Compound  Space group  System  Method  Substitutional energy [eV]
HfRh4Zn2Si  P4/mmm, No. 123  As_Si, 1 out of 4  r2SCAN  1.40